- orthorhombic ordered Sn$_{0.5}$Si$_{1.5}$GeC(110) surface [Fmm2], t$_{film}$ = 4.9 Å: DFT-LDA (remark: doubtful: it includes the strain energy of another functional's geometry) γ$_{surf}$ 0.76 J m-2
- orthorhombic MgHg$_{2}$S$_{3}$(010) surface [Imm2], t$_{film}$ = 12.3 Å: HSE06 hybrid DFT γ$_{surf}$ 0.22 J m-2
- alpha-calcium pentafluoroaluminate: G0W0+BSE electron–hole binding energy of the lowest direct excitonic state 1.865 eV, lowest bright exciton energy 10.61 eV, refractive index at 589 nm including excitonic effects 1.355
- Rb2LiCoCl6 [P-3m1], (11-20) surface, 13.7 Å film: PET-OMat-S (machine-learned potential) γ$_{surf}$ 0.15 J m-2
- hexagonal Zr$_{3}$Co$_{2}$Ga$_{4}$ [P-6], neutral Ga antisite on the Co site (next to 3 Ga and 6 Zr), 27-site supercell: r2SCAN meta-GGA average outward displacement of the defect's nearest neighbors 0.084 Å, maximum host-atom displacement Δr$_{max}$ 0.113 Å
- SrNi4SbAs2 [P4/mmm], neutral O interstitial, 32-atom cell: vdW-DF-cx electronic density of states near the Fermi level (within about 0.4 eV) 0.718 states/eV per atom
- Ga2BN2P [Imm2], (100) surface, 6.4 Å film: DFT (PBEsol) γ$_{surf}$ 1.22 J m-2
- Sr5Au4Ge [P4/mmm], (101) surface, 11.0 Å film: r2SCAN+SOC (remark: doubtful) electronic density of states near the Fermi level (within about 0.2 eV) 0.605 states/eV per atom